Relaxed structures from a DFT study of interstitial C in Al4Sb3As (P-43m)

They can include metastable forms and reference structures, such as a clean host or a free molecule. Learned potentials proposed many of the starting structures, and made any amorphous part.

A periodic cell (Al24As6CSb18), relaxed in DD-RSH-CAM with forces of up to 0.17 eV/Å left:
49
Lattice="-6.0351 -6.0351 6.0351 -6.0351 6.0351 6.0351 -6.0351 0 -12.0703" pbc="T T T"
Al -7.203 -1.121 -10.676
Al -10.501 -1.586 -7.587
Al -7.487 1.458 -7.521
As -11.886 -5.814 -6.156
Sb -8.905 -3.003 -6.083
As -11.872 -0.187 -6.055
Sb -9.063 3.073 -6.131
As -6.042 0.044 -6.028
Al -10.586 1.467 -4.655
Al -10.528 -4.448 -4.61
Al -7.462 -1.402 -4.579
Al -4.593 1.392 -4.474
Sb -12.056 3.059 -3.103
Sb -12.078 -2.987 -3.036
Sb -6.108 -3 -2.954
Sb -9.083 0.008 -3.024
Sb -6.102 3.021 -3.026
Sb -3.17 -0.152 -2.78
Al -13.51 1.437 -1.568
Al -10.663 4.621 -1.451
Al -10.63 -1.464 -1.421
Al -7.591 1.518 -1.438
Al -4.846 -1.554 -1.1
As -12.102 0.012 -0.032
Sb -9.177 3.032 0.034
Sb -9.092 -3.039 0.077
As -6.214 0.128 0.089
Al -13.552 -1.435 1.414
Al -7.588 -1.392 1.523
Al -10.723 1.477 1.486
Al -4.631 1.49 1.454
Al -7.659 4.528 1.57
Sb -3.004 0.003 2.937
Sb -6.095 -3.021 2.977
Sb -15.135 0.005 2.987
Sb -9.182 0.023 3.104
Sb -6.07 3.026 3.079
Al -7.542 -4.571 4.552
Al -10.741 -1.473 4.639
Al -7.27 1.141 4.561
Al -13.606 1.425 4.6
Sb -9.084 -3 6.032
C -10.332 2.994 6.016
As -12.296 -0.134 6.055
Sb -8.309 2.968 6.107
Al -10.887 1.553 7.156
Al -7.485 -1.43 7.451
Sb -9.108 0.191 8.793
Al -10.556 -1.328 10.48

A periodic cell (Al24As6CSb18, charge -1, net moment 1 μB), relaxed in DD-RSH-CAM with forces of up to 0.24 eV/Å left:
49
Lattice="-6.0351 -6.0351 6.0351 -6.0351 6.0351 6.0351 -6.0351 0 -12.0703" pbc="T T T"
Sb -8.921 -0.075 -9.137
Al -10.527 -1.436 -7.461
Al -7.48 1.429 -7.532
Al -10.638 4.653 -7.037
As -6.09 -0.063 -6.093
Sb -9.114 -3.12 -5.956
As -12.031 -0.006 -6
Sb -8.949 2.944 -5.954
C -11.605 5.661 -5.553
Al -4.709 1.461 -4.703
Al -10.703 -4.9 -4.648
Al -7.483 -1.525 -4.565
Al -13.069 4.642 -4.591
Al -13.504 -1.426 -4.497
Al -10.561 1.406 -4.535
Sb -3.147 0.086 -3.162
Sb -12.014 -3.107 -3.081
Sb -8.996 -0.038 -2.978
Sb -15.138 -0.058 -2.85
Sb -11.971 2.934 -2.902
Al -10.621 -1.489 -1.47
Al -4.461 -1.428 -1.398
Al -13.514 1.431 -1.387
Al -7.449 1.48 -1.44
Al -10.528 4.556 -1.391
As -0.909 -0.174 -0.933
Sb -9.05 -2.99 0.023
As -12.038 -0.024 0.032
As -5.976 0.054 -0.025
Sb -8.96 3.026 0.096
Al -7.454 -1.358 1.399
Al -13.484 -1.447 1.514
Al -10.577 1.435 1.48
Al -4.556 1.444 1.52
Al -7.4 4.615 1.575
Sb -5.954 -2.871 2.925
Sb -12.02 -2.995 3.047
Sb -15.032 0.021 3.086
Sb -9.002 0.017 3.067
Sb -11.993 3.027 3.068
Sb -5.894 3.083 3.166
Al -7.8 -4.142 4.26
Al -10.645 -1.362 4.636
Al -13.486 1.493 4.635
Al -7.429 1.494 4.628
Sb -9.134 -2.889 6.123
As -12.06 0.063 6.108
Sb -8.894 3.085 6.159
Al -10.521 1.458 7.539

A periodic cell (Al24As6CSb18, charge -2), relaxed in DD-RSH-CAM with forces of up to 0.13 eV/Å left:
49
Lattice="-6.0351 -6.0351 6.0351 -6.0351 6.0351 6.0351 -6.0351 0 -12.0703" pbc="T T T"
Sb -8.92 -0.056 -9.147
Al -10.521 -1.425 -7.473
Al -7.482 1.434 -7.522
Al -10.694 4.748 -7.053
As -6.08 -0.066 -6.096
Sb -9.107 -3.11 -5.96
As -12.032 -0.01 -6.001
Sb -8.99 2.968 -6.005
C -11.514 5.646 -5.47
Al -4.693 1.446 -4.692
Al -10.667 -4.903 -4.621
Al -7.482 -1.519 -4.569
Al -13.081 4.736 -4.65
Al -13.516 -1.421 -4.494
Al -10.569 1.431 -4.545
Sb -12.014 -3.102 -3.079
Sb -3.125 0.079 -3.143
Sb -9.005 -0.03 -2.986
Sb -15.144 -0.044 -2.851
Sb -12.017 2.959 -2.942
Al -10.627 -1.485 -1.472
Al -4.429 -1.449 -1.39
Al -13.505 1.44 -1.396
Al -7.451 1.476 -1.442
Al -10.544 4.532 -1.412
As -0.897 -0.186 -0.897
Sb -9.051 -2.99 0.022
As -12.049 -0.032 0.033
As -5.973 0.035 -0.047
Sb -8.968 3.025 0.093
Al -7.449 -1.356 1.399
Al -13.508 -1.473 1.496
Al -10.588 1.434 1.472
Al -4.571 1.434 1.503
Al -7.398 4.591 1.602
Sb -5.96 -2.87 2.927
Sb -12.022 -2.999 3.04
Sb -15.009 0.008 3.109
Sb -9.013 0.015 3.058
Sb -11.991 3.029 3.07
Sb -5.878 3.054 3.164
Al -7.752 -4.182 4.306
Al -10.649 -1.361 4.638
Al -13.473 1.487 4.648
Al -7.437 1.488 4.627
Sb -9.136 -2.888 6.115
As -12.075 0.041 6.123
Sb -8.902 3.053 6.187
Al -10.539 1.442 7.533

A periodic cell (Al24As6CSb18, charge +4), relaxed in DD-RSH-CAM with forces of up to 0.21 eV/Å left:
49
Lattice="-6.0351 -6.0351 6.0351 -6.0351 6.0351 6.0351 -6.0351 0 -12.0703" pbc="T T T"
Sb -9.074 0.076 -9.014
Al -7.427 1.393 -7.429
Sb -8.97 -2.866 -6.078
As -5.939 0.042 -6.011
Sb -9.178 2.998 -5.93
Al -7.423 -1.365 -4.58
Al -10.731 1.341 -4.518
Al -4.48 1.428 -4.52
Al -10.685 -3.88 -4.444
Sb -9.009 0.037 -3.039
Sb -12.218 2.897 -2.987
Sb -5.982 2.978 -2.975
Sb -2.945 -0.011 -2.936
Sb -12.271 -2.756 -2.78
Al -4.584 -1.451 -1.447
Al -10.517 -1.355 -1.433
Al -13.634 1.349 -1.367
Al -7.471 1.434 -1.434
Al -10.811 4.398 -1.364
Al -7.158 -4.344 -1.185
Sb -9.068 -3.031 -0.003
As -6.029 -0.023 -0.026
As -11.951 0.113 -0.033
Sb -8.994 3.072 -0.037
Al -13.111 -1.612 1.2
C -16.869 0.279 1.189
Al -7.453 -1.448 1.438
Al -4.597 1.428 1.392
Al -1.579 -1.545 1.548
Al -10.522 1.496 1.462
Al -7.479 4.62 1.468
Sb -15.532 -0.853 2.234
Sb -6.1 2.92 2.939
Sb -12.032 3.035 2.945
Sb -6.027 -3.003 3.02
Sb -9.021 -0.004 2.999
Al -4.597 4.407 4.442
Al -7.451 -4.521 4.626
Al -10.555 -1.442 4.559
Al -4.625 -1.404 4.565
Al -7.498 1.433 4.595
As -6.082 5.782 5.931
As -6.073 -0.016 6.032
Sb -9.085 2.991 6.018
Sb -9.054 -3.019 6.052
As -12.009 -0.053 6.055
Al -7.575 -1.373 7.463
Al -10.639 1.468 7.51
Sb -9.132 -0.003 9.078

A periodic cell (Al24As6CSb18, charge +3, net moment 1 μB), relaxed in DD-RSH-CAM with forces of up to 0.12 eV/Å left:
49
Lattice="-6.0351 -6.0351 6.0351 -6.0351 6.0351 6.0351 -6.0351 0 -12.0703" pbc="T T T"
Sb -9.069 0.066 -9.013
Al -7.43 1.419 -7.429
Sb -8.921 -2.828 -6.108
As -5.908 0.047 -6.05
Sb -9.144 3.026 -5.92
Al -7.391 -1.336 -4.611
Al -10.636 -3.867 -4.508
Al -10.716 1.379 -4.522
Al -4.483 1.43 -4.536
Sb -8.996 0.037 -3.054
Sb -12.233 2.888 -2.981
Sb -5.981 2.983 -2.996
Sb -2.962 -0.018 -2.939
Sb -12.23 -2.776 -2.816
Al -4.595 -1.467 -1.443
Al -10.511 -1.36 -1.448
Al -13.635 1.348 -1.394
Al -7.467 1.443 -1.438
Al -10.763 4.415 -1.442
Al -7.176 -4.373 -1.219
As -11.941 0.108 -0.059
Sb -9.053 -3.031 -0.008
As -6.027 -0.019 -0.019
Sb -9.01 3.059 -0.039
C -16.854 0.305 1.18
Al -13.154 -1.494 1.278
Al -7.445 -1.456 1.449
Al -4.592 1.432 1.409
Al -10.523 1.488 1.45
Al -1.604 -1.572 1.527
Al -7.497 4.593 1.473
Sb -15.503 -0.773 2.316
Sb -12.04 3.03 2.931
Sb -6.039 -3.023 3.046
Sb -9.032 -0.017 3
Sb -6.098 2.919 2.962
Al -4.633 4.429 4.498
Al -10.556 -1.467 4.566
Al -4.628 -1.397 4.568
Al -7.513 1.426 4.602
Al -7.44 -4.577 4.657
As -12.034 -0.078 6.049
As -6.072 -0.007 6.045
Sb -9.129 2.955 6.029
As -6.136 5.737 6.001
Sb -9.039 -3.029 6.058
Al -7.573 -1.371 7.482
Al -10.669 1.439 7.515
Sb -9.162 -0.028 9.091

A periodic cell (Al24As6CSb18, net moment 2 μB), relaxed in DD-RSH-CAM:
49
Lattice="-6.0351 -6.0351 6.0351 -6.0351 6.0351 6.0351 -6.0351 0 -12.0703" pbc="T T T"
Al -7.219 -1.246 -10.512
Al -10.565 -1.532 -7.538
Al -7.488 1.473 -7.519
As -11.973 -5.929 -6.096
Sb -8.983 -3.018 -6.085
As -11.954 -0.075 -6.078
Sb -9.051 3.076 -6.107
As -6.044 0.044 -6.032
Al -10.584 -4.497 -4.612
Al -7.512 -1.401 -4.624
Al -10.596 1.484 -4.639
Al -4.591 1.391 -4.481
Sb -12.097 -2.974 -3.055
Sb -6.154 -3.019 -3.064
Sb -9.084 0.011 -3.028
Sb -11.966 3.045 -2.977
Sb -6.075 3.03 -3.013
Sb -3.138 -0.162 -2.819
Al -13.521 1.448 -1.544
Al -10.635 -1.468 -1.438
Al -7.547 1.484 -1.447
Al -10.593 4.624 -1.389
Al -4.841 -1.636 -1.25
As -12.108 0.001 -0.044
As -6.157 0.046 0.043
Sb -9.097 3.013 0.048
Sb -9.095 -3.048 0.055
Al -13.54 -1.432 1.433
Al -10.712 1.469 1.439
Al -4.59 1.452 1.393
Al -7.592 -1.405 1.504
Al -7.586 4.558 1.534
Sb -15.137 0.009 2.992
Sb -3.022 0.003 2.974
Sb -5.97 3.045 2.973
Sb -6.16 -2.993 3.064
Sb -9.168 0.047 3.065
Al -7.277 1.291 4.434
Al -7.557 -4.61 4.599
Al -10.706 -1.441 4.633
Al -13.596 1.443 4.571
Sb -9.072 -2.992 6.021
As -12.243 -0.059 6.043
C -10.38 3.003 6.014
Sb -8.32 2.885 6.205
Al -10.928 1.643 7.27
Al -7.504 -1.391 7.438
Sb -9.124 0.205 8.822
Al -10.554 -1.34 10.507

A periodic cell (Al24As6CSb18), relaxed in DD-RSH-CAM with forces of up to 0.19 eV/Å left:
49
Lattice="-6.0351 -6.0351 6.0351 -6.0351 6.0351 6.0351 -6.0351 0 -12.0703" pbc="T T T"
Al -7.207 -1.151 -10.634
Al -10.521 -1.573 -7.565
Al -7.498 1.463 -7.511
As -11.907 -5.834 -6.133
Sb -8.923 -3.004 -6.072
As -11.894 -0.163 -6.058
Sb -9.062 3.079 -6.112
As -6.04 0.047 -6.031
Al -10.55 -4.452 -4.605
Al -7.471 -1.395 -4.586
Al -10.593 1.471 -4.646
Al -4.583 1.39 -4.484
Sb -12.032 3.057 -3.061
Sb -12.091 -2.985 -3.026
Sb -6.114 -3.011 -2.987
Sb -9.082 0.015 -3.021
Sb -6.088 3.02 -3.034
Sb -3.146 -0.148 -2.798
Al -13.522 1.441 -1.56
Al -10.631 -1.464 -1.427
Al -7.57 1.513 -1.445
Al -10.64 4.625 -1.435
Al -4.838 -1.562 -1.157
As -12.105 0.014 -0.041
Sb -9.156 3.02 0.028
Sb -9.085 -3.048 0.058
As -6.192 0.115 0.07
Al -13.543 -1.428 1.421
Al -4.622 1.483 1.443
Al -7.583 -1.395 1.499
Al -10.715 1.469 1.467
Al -7.636 4.524 1.552
Sb -6.114 -3.007 2.994
Sb -15.139 0.01 2.984
Sb -3.013 0.002 2.951
Sb -9.17 0.024 3.085
Sb -6.049 3.03 3.059
Al -7.277 1.175 4.536
Al -7.54 -4.577 4.57
Al -10.726 -1.471 4.624
Al -13.595 1.42 4.588
Sb -9.082 -2.993 6.033
As -12.281 -0.133 6.044
C -10.368 3.001 6.013
Sb -8.323 2.944 6.161
Al -10.914 1.566 7.183
Al -7.489 -1.421 7.453
Sb -9.122 0.184 8.8
Al -10.561 -1.333 10.498

A periodic cell (Al24As6CSb18), relaxed in HSE06:
49
Lattice="-6.0351 -6.0351 6.0351 -6.0351 6.0351 6.0351 -6.0351 0 -12.0703" pbc="T T T"
Al -7.512 1.465 -7.544
Sb -9.071 -3.052 -6.088
Sb -9.043 3.047 -6.088
As -12.055 0.004 -6.025
As -6.252 0.057 -5.888
Al -10.527 -4.911 -4.844
Al -13.425 -1.546 -4.58
Al -10.594 1.488 -4.619
Al -4.721 1.555 -4.556
Al -7.616 -1.502 -4.53
Sb -11.915 -3.237 -3.134
Sb -3.127 0.042 -3.069
Sb -12.065 3.108 -3.101
Sb -14.963 -0.058 -2.986
Sb -9.091 0.021 -3.014
Al -10.587 -1.548 -1.55
Al -4.622 -1.469 -1.492
Al -13.436 1.501 -1.497
Al -7.513 1.538 -1.52
Al -10.943 4.599 -1.223
As -11.931 0.023 -0.152
As -6.075 0.031 -0.084
Sb -9.045 -3.059 -0.004
Sb -9.089 3.08 -0.018
Al -13.643 -1.11 1.195
Al -7.475 -1.44 1.407
Al -1.492 -1.418 1.358
Al -10.585 1.424 1.414
Al -4.616 1.44 1.39
Al -7.524 4.612 1.476
C -15.089 0.026 1.745
Sb -12.241 -2.782 2.938
Sb -6.019 -3.007 2.987
Sb -9.04 -0.019 3.002
Sb -3.045 0.005 2.968
Sb -12.095 2.956 2.983
Sb -6.067 2.985 2.969
Sb -15.068 -0.02 3.751
Al -7.551 -4.56 4.485
Al -4.601 4.55 4.512
Al -10.627 -1.455 4.578
Al -4.585 -1.436 4.572
Al -7.478 1.43 4.58
Al -13.216 1.458 4.849
As -6.149 5.988 5.838
Sb -9.051 -3.02 6.016
Sb -9.07 3.002 5.997
As -11.897 -0.049 6.228
Al -10.486 1.439 7.587

A periodic cell (Al24As6CSb18), relaxed in HSE06:
49
Lattice="-6.0351 -6.0351 6.0351 -6.0351 6.0351 6.0351 -6.0351 0 -12.0703" pbc="T T T"
Al -7.483 1.431 -7.563
Sb -9.043 -3.01 -6.123
Sb -9.051 2.991 -6.131
As -12.06 -0.005 -6.032
As -6.189 0.035 -5.919
Al -10.487 -4.849 -4.871
Al -13.428 -1.554 -4.587
Al -10.589 1.466 -4.62
Al -4.719 1.563 -4.55
Al -7.591 -1.485 -4.539
Sb -11.901 -3.23 -3.135
Sb -3.117 0.05 -3.063
Sb -12.057 3.087 -3.108
Sb -14.973 -0.061 -3.004
Sb -9.088 0.018 -3.008
Al -10.601 -1.537 -1.533
Al -4.617 -1.454 -1.487
Al -13.443 1.494 -1.512
Al -7.526 1.533 -1.509
Al -10.88 4.517 -1.222
As -11.975 0.015 -0.128
As -6.075 0.033 -0.078
Sb -9.099 3.014 0.041
Sb -9.056 -2.987 0.055
Al -13.684 -1.189 1.179
Al -7.472 -1.404 1.444
Al -1.473 -1.414 1.364
Al -4.611 1.446 1.383
Al -10.607 1.388 1.457
Al -7.533 4.614 1.466
C -15.099 0.007 1.721
Sb -12.263 -2.793 2.944
Sb -6.014 -3.007 2.985
Sb -9.044 -0.015 3.049
Sb -3.041 0.006 2.951
Sb -12.091 2.98 2.994
Sb -6.07 2.992 2.961
Sb -15.074 -0.003 3.768
Al -7.537 -4.561 4.494
Al -4.596 4.54 4.499
Al -10.643 -1.46 4.582
Al -4.585 -1.423 4.551
Al -7.475 1.445 4.59
Al -13.285 1.542 4.855
As -6.112 5.995 5.853
Sb -9.054 -3.022 6.007
Sb -9.065 3.02 6.003
As -11.952 -0.025 6.179
Al -10.5 1.44 7.564

A periodic cell (Al24As6CSb18), relaxed in DD-RSH-CAM:
49
Lattice="-6.0351 -6.0351 6.0351 -6.0351 6.0351 6.0351 -6.0351 0 -12.0703" pbc="T T T"
Al -7.513 1.466 -7.542
Sb -9.07 -3.056 -6.084
Sb -9.043 3.049 -6.084
As -12.055 0.004 -6.022
As -6.254 0.06 -5.886
Al -10.532 -4.914 -4.844
Al -13.423 -1.548 -4.579
Al -10.594 1.487 -4.617
Al -4.723 1.556 -4.556
Al -7.616 -1.501 -4.529
Sb -11.912 -3.24 -3.134
Sb -3.129 0.042 -3.069
Sb -12.065 3.11 -3.101
Sb -14.961 -0.06 -2.983
Sb -9.09 0.022 -3.012
Al -10.586 -1.55 -1.549
Al -4.624 -1.47 -1.492
Al -13.432 1.501 -1.496
Al -7.513 1.539 -1.519
Al -10.943 4.607 -1.225
As -11.927 0.023 -0.152
As -6.075 0.031 -0.085
Sb -9.044 -3.063 -0.005
Sb -9.09 3.084 -0.021
Al -13.639 -1.106 1.195
Al -7.474 -1.439 1.405
Al -1.494 -1.418 1.358
Al -10.582 1.425 1.413
Al -4.617 1.438 1.39
Al -7.525 4.614 1.474
C -15.088 0.028 1.729
Sb -12.244 -2.779 2.937
Sb -6.019 -3.006 2.987
Sb -9.039 -0.02 3.003
Sb -3.046 0.004 2.971
Sb -12.095 2.955 2.981
Sb -6.068 2.985 2.969
Sb -15.064 -0.025 3.741
Al -7.553 -4.56 4.485
Al -4.602 4.549 4.513
Al -10.629 -1.454 4.58
Al -4.586 -1.438 4.576
Al -7.477 1.428 4.582
Al -13.216 1.454 4.845
As -6.152 5.987 5.836
Sb -9.052 -3.02 6.017
Sb -9.072 3.001 5.997
As -11.897 -0.048 6.23
Al -10.485 1.437 7.589

A periodic cell (Al24As6CSb18), relaxed in DD-RSH-CAM:
49
Lattice="-6.0351 -6.0351 6.0351 -6.0351 6.0351 6.0351 -6.0351 0 -12.0703" pbc="T T T"
Al -7.48 1.429 -7.564
Sb -9.043 -3.008 -6.123
Sb -9.05 2.987 -6.131
As -12.062 -0.006 -6.031
As -6.187 0.035 -5.921
Al -10.487 -4.846 -4.87
Al -13.425 -1.555 -4.585
Al -10.592 1.463 -4.621
Al -7.589 -1.483 -4.54
Al -4.721 1.563 -4.55
Sb -11.897 -3.232 -3.134
Sb -3.118 0.051 -3.061
Sb -12.057 3.086 -3.109
Sb -14.972 -0.062 -3.001
Sb -9.087 0.018 -3.009
Al -10.6 -1.536 -1.532
Al -4.618 -1.455 -1.486
Al -13.441 1.494 -1.51
Al -7.525 1.533 -1.507
Al -10.877 4.517 -1.225
As -11.975 0.014 -0.126
As -6.074 0.033 -0.078
Sb -9.1 3.013 0.042
Sb -9.057 -2.989 0.055
Al -13.686 -1.191 1.178
Al -7.471 -1.403 1.443
Al -1.473 -1.413 1.364
Al -4.613 1.447 1.383
Al -10.607 1.386 1.459
Al -7.534 4.616 1.466
C -15.098 0.009 1.705
Sb -12.267 -2.792 2.944
Sb -6.013 -3.007 2.985
Sb -3.042 0.006 2.95
Sb -12.092 2.98 2.992
Sb -6.071 2.994 2.961
Sb -9.044 -0.017 3.051
Sb -15.069 -0.008 3.761
Al -7.537 -4.56 4.496
Al -4.597 4.54 4.501
Al -10.647 -1.459 4.583
Al -4.587 -1.421 4.552
Al -7.474 1.445 4.592
Al -13.287 1.543 4.853
As -6.111 5.997 5.854
Sb -9.055 -3.02 6.009
Sb -9.065 3.02 6.004
As -11.953 -0.024 6.18
Al -10.5 1.438 7.565

A periodic cell (Al24As6CSb18, charge -1, atomic moments summing to 0.4 μB), relaxed in r2SCAN+rVV10:
49
Lattice="-6.0351 -6.0351 6.0351 -6.0351 6.0351 6.0351 -6.0351 0 -12.0703" pbc="T T T"
Al -7.426 -1.392 -10.625
Sb -9.019 0.051 -9.071
Al -7.451 1.493 -7.479
Sb -9.001 -2.988 -6.059
As -12.048 -5.94 -6.032
As -12.054 -0.07 -6.011
As -5.989 0.06 -6.039
Sb -9.062 3.042 -6.033
Al -10.543 -4.565 -4.574
Al -7.452 -1.384 -4.62
Al -10.625 1.443 -4.603
Al -13.523 -1.463 -4.545
Sb -5.974 -2.926 -3.079
Sb -12.014 -3.005 -3.014
Sb -9.002 0.053 -3.017
Sb -12.01 3.07 -3.015
Sb -3.063 0.091 -2.919
Al -13.502 1.457 -1.502
Al -10.524 -1.47 -1.442
Al -16.622 -1.352 -1.442
Al -4.583 -1.4 -1.409
Al -7.425 1.536 -1.444
Al -10.526 4.651 -1.434
Sb -8.901 -3.082 -0.049
As -12.116 -0.085 -0.044
As -6.035 0.038 0.02
Sb -9.192 2.875 0.041
Al -10.583 -4.504 1.447
Al -7.458 -1.445 1.446
Al -10.732 1.342 1.441
Al -4.554 1.502 1.41
Al -13.528 -1.47 1.49
Al -7.799 4.233 1.865
Sb -5.964 -3.06 2.919
Sb -8.979 0.062 2.973
Sb -11.952 -2.888 3.082
Sb -14.952 0.108 3.075
Sb -5.945 2.947 3.152
Al -4.558 -1.461 4.53
Al -7.474 -4.462 4.597
Al -10.659 -1.015 4.685
Al -13.099 1.42 4.661
Al -7.444 1.423 4.655
C -11.592 0.498 5.665
As -12.995 -0.898 5.869
Sb -9.123 -2.866 5.989
Sb -8.982 3.088 6.03
Al -10.68 1.397 7.17
Sb -9.099 0.083 8.957
